Simulation summary

Calculations on an O atom (bonded to 1 In and 2 Ga; 3.69 Å from the defect) at interstitial H (charge -1; as a hydroxyl; nearest metals Ga at 2.2 Å, Ga at 2.3 Å, In at 2.7 Å, Ga at 3.3 Å and Ga at 3.6 Å) in amorphous In-Ga-O with In:Ga = 1:5 with r²SCAN (remark: not checked against measurements; a learned potential made the glass; the structure isn't a minimum in HSE06; it may ionize in a larger cell; metals trap two of the electrons, and in HSE06 such forms are almost never as stable as charge +1; without the cell's charged background, about 0.2 eV higher per unit of positive charge; with the core hole its sign may differ) yield a ΔEB(O 1s, initial state) with respect to the pristine-film O average of 0.09 eV and an initial-state O 1s core-level binding energy shift relative to the same atom in the defect-free structure of -0.16 eV. With r²SCAN on r²SCAN+rVV10 geometries, we obtain for the reaction Si-N + H2S → Si-SH + H-N of one molecule with one Si-N bond in non-crystalline SiOCN with 11 atom % H (represented by Si₄₀O₄₀N₁₈C₁₀H₁₄) (one selected typical bond of 1.74 Å, first shell of 3 O + 1 N around the attacked Si and 1 H + 2 Si around the departing N, where the angles to the bond are 107° and 139°) (remark: not checked against measurements; the glass is a bond-switching model) a pre-reactive complex energy relative to the separated reactants (free molecule and empty glass) of -0.10 eV. Calculations on the band of the Si-O stretch of OH bonded to Si (2 modes per cell) at the reacting site after the step Hf-O-H* + GaMe3 → Hf-O-GaMe2* + CH4 (earlier: HfCl4 binds at O-H and loses Cl as HCl, then H2O replaces the grafted group's Cl with OH, releasing HCl (three times)) on hydroxylated (101) face of α-cristobalite SiO₂ with 4.9 OH nm⁻² present as single silanols (1.6 nm² per periodic cell) with rev-vdW-DF2 (remark: not checked against measurements; the product may have lower forms) yield an infrared intensity I⊥ (per cell, field perpendicular to the surface plane) of 110 km/mol. Calculations on an In atom (bonded to 5 O; 3.99 Å from the defect) (the lower in coupling of 2 such) at an O vacancy holding two H (charge 0; as two H on metals; the missing O was bonded to 2 In and 2 Zn; nearest metals In at 2.1 Å, Zn at 2.3 Å, In at 2.4 Å, Zn at 2.6 Å and Zn at 3.7 Å) in amorphous InGaZnO_x (In/Ga/Zn molar ratio 5/1/3) with HSE06 on r²SCAN geometries (remark: such values missed their lab check, which had only other elements; a learned potential made the glass) yield a ¹¹⁵In nuclear quadrupole coupling constant (C_Q) of -170 MHz. With PBEsol on HSE06 geometries, we obtain for a complex of a C atom occupying an O lattice site and a W atom occupying a Hf lattice site in monoclinic HfO₂ (P2₁/c) (charge -2, spin 1, on the O site with 4 Hf at a mean 2.20 Å, about C1 symmetry, nucleus: Hf with 6 O at 2.06 to 2.28 Å and 1 C at 2.17 Å, 3.24 Å from the atom with the most spin) an atomic spin population (Voronoi partitioning) of 0.048 electrons. With HSE06 ΔSCF, we obtain for an N atom (bonded to 4 Ga at 1.92 to 1.97 Å; 3.2 Å from the defect's centre; 4.2 Å into the GaN from the interface at the Ga face (0001) of GaN) at an N vacancy (charge -1; 4.2 Å into the GaN from the interface at the Ga face (0001) of GaN) in a stack of coherently strained Al₀.₂₅Ga₀.₇₅N on GaN(0001) (remark: atoms' shifts narrowly missed their lab check; one small model of the interface; the alloy is an ordered stand-in) a N 1s CLS vs. the mean BE in the defect-free GaN interior of -0.60 eV. With RPBE//r²SCAN+rVV10, we obtain for the etch reaction NiF2(s) + HI(g) → NiFI(g) + HF(g) of bulk NiF2 (P42/mnm) (remark: only r2SCAN+rVV10 has a lab check's verdict) an overall reaction energy, normalized per atom removed of 0.74 eV. Calculations on an O atom (bonded to 1 In and 2 Ga; 2.94 Å from the defect) at an O vacancy holding one H (charge +1; as H on metal; the missing O was bonded to 2 In and 1 Zn; nearest metals In at 2.0 Å, Zn at 2.1 Å, In at 2.1 Å, Zn at 2.9 Å and Ga at 3.6 Å) in amorphous InGaZnO_x (In/Ga/Zn molar ratio 2/1/2) with r²SCAN (remark: such values missed their lab check; a learned potential made the glass) yield a C_Q(¹⁷O) of 4.89 MHz and an EFG asymmetry parameter η of 0.34. Calculations on the reaction Zr(acac)2* + F* + Sn(acac)2(g) → Zr(acac)3* + SnF(acac)(g) at a top Zr atom (originally bonded to 6 F; already out on the surface, 6.4 Å from its lattice site) on fluorinated m-ZrO₂(1̄11) with 18.0 F/nm² (after surface restructuring, in a cell of 1.33 nm²) with RPBE//r²SCAN+rVV10 (remark: not checked against measurements; crowded by its periodic images; the surface has many rebuilt forms, and lower ones may exist; the surface is metastable, as it has a lower form) yield an energy change on ligand uptake of 0.45 eV. With optB86b-vdW, we obtain for a 6-layer stack of BN in Ab Bc Ca Bc Ca Ab stacking (atomic planes listed from the bottom, A/B/C for anions and a/b/c for cations) (remark: not checked against measurements; this method probably binds layers somewhat too strongly) an interlayer binding energy per interface of 25.66 meV/Å². With detailed balance with unit sticking on r²SCAN+rVV10//rev-vdW-DF2, we obtain for Hacac adsorbed on Al/Cu-terminated η2-CuAl(001) (axes b < c < a) (Hacac: acetylacetone (enol)) (remark: the same calculation in rev-vdW-DF2 missed its lab check on binding energies) a log10(kd/s⁻¹) for desorption at 200 °C of -7.3, a log10(kd/s⁻¹) for desorption at 300 °C of -2.6 and a log10(kd/s⁻¹) for desorption at 400 °C of 0.6. Calculations on a complex of a S atom occupying an O lattice site and a vacant Zn site in OZn (charge -1, spin 1/2, about Cs symmetry, nucleus: Zn with 3 O at 1.94 to 1.96 Å and 1 S at 2.31 Å, 2.31 Å from the atom with the most spin) with HSE (remark: this charge is never the stable one; the isotropic part lacks core polarization) yield a zinc-67 hyperfine interaction along the principal axis of weakest coupling of -1.79 MHz, a ⁶⁷Zn HFC tensor eigenvalue of intermediate magnitude of -8.70 MHz and a ⁶⁷Zn principal hyperfine coupling constant (largest in magnitude) of -8.82 MHz.